Simulation summary

Ge in place of one Si atom in the top plane of the Si-terminated hexagonal MoSi2(10-11) surface was studied in BEEF-vdW on rescaled rev-vdW-DF2 geometries (remark: the same calculation in rev-vdW-DF2 missed its lab check on pure metals), where its substitutional energy of Ge at the Si site (μ_Ge and μ_Si from the pure solids) equals -0.27 eV and its E_segr from a like site at 4.5 Å depth to this site (negative if exothermic) equals -1.01 eV. Ru in place of one Si atom in the top plane of the Si-terminated C54-TiSi2(111) surface (axes a < b < c) was studied in rev-vdW-DF2 (remark: this method missed its lab check on pure metals; the clean surface is partly reconstructed), where its substitutional energy of Ru at the Si site (μ_Ru and μ_Si from the pure solids) equals 1.06 eV and its E_segr from a like site at 4.4 Å depth to this site (negative if exothermic) equals -0.04 eV.